* CaMgSn2O6 (space group R3), temperature: 300, carriers: electrons, doping: 19: AMSET in r2SCAN with spin-orbit coupling AMSET-calculated electron mobility μ_e at 300 K 156 cm² V⁻¹ s⁻¹, Seebeck coefficient calculated with AMSET at 300 K and an electron concentration of 10¹⁹ cm⁻³ -139 uV/K, (S²σ)_max (n-type, T = 300 K, AMSET) 3.6 μW/(cm K²)
* CdSb2O6 (space group P-31m), temperature: 300, carriers: electrons, doping: 19: AMSET in r2SCAN with spin-orbit coupling AMSET-calculated electron mobility μ_e at 300 K 95 cm² V⁻¹ s⁻¹, Seebeck coefficient calculated with AMSET at 300 K and an electron concentration of 10¹⁹ cm⁻³ -131 uV/K, (S²σ)_max (n-type, T = 300 K, AMSET) 3.3 μW/(cm K²); vs experiment: CdSb2O6 (P-31m): electron mobility 1.9 cm²/(V s) (film, 1.3e+20 carriers per cm³, Hall mobility, Y-doped)